DFT results

When Tc at an interstitial site (Tc_i) in Si (charge -1, spin 1, about Td symmetry, nucleus: Si with 4 Si at 2.35 to 2.38 Å and 1 Tc at 2.72 Å, 2.72 Å from the atom with the most spin, mean of 6 alike) is calculated with DD-PBE0 on HSE06 geometries (remark: sensitive to the k-mesh), the net unpaired spin inside the atomic Voronoi polyhedron is 0.011 electrons.